HfMoN (space group P4/nmm) | r2SCAN meta-GGA | unit cell dimension a 3.179 Å | c-axis lattice parameter 7.801 Å
fluorite-type PtAl2 (space group Fm-3m), Mg substituting for Al, 1 in 16 | r2SCAN meta-GGA | unit cell dimension a 5.922 Å | ⟨d⟩ from the doped site to its 4 NNs 2.632 Å | change in cell volume per atom 0.911 %
AuCuMg₄ (space group I422) | r2SCAN meta-GGA | unit cell dimension a 6.500 Å | c-axis lattice parameter 5.355 Å
AsS₃Sc₄ (space group I4/mmm) | r2SCAN meta-GGA | unit cell dimension a 5.284 Å | c-axis lattice parameter 10.56 Å
InN₈ScY₆ (space group P2/m), Zr_Y center (site 1 of 4), 1 out of 12 | r2SCAN meta-GGA | unit cell dimension a 5.893 Å | b-axis length 3.396 Å | c-axis lattice parameter 11.19 Å | ⟨d⟩ from the doped site to its 6 NNs 2.295 Å | change in cell volume per atom -1.448 %
VAu4 (space group Fmmm) | r2SCAN meta-GGA | unit cell dimension a 4.067 Å | b-axis length 4.078 Å | c-axis lattice parameter 20.48 Å
chalcopyrite As₂CdSi, N_As center, 1 out of 16 | HSE06 hybrid DFT | unit cell dimension a 5.874 Å | c-axis lattice parameter 10.67 Å | ⟨d⟩ from the doped site to its 4 NNs 2.140 Å | change in cell volume per atom -4.118 %
AuAg14Zn (space group Amm2) | r2SCAN meta-GGA | unit cell dimension a 9.499 Å | b-axis length 5.747 Å | c-axis lattice parameter 10.03 Å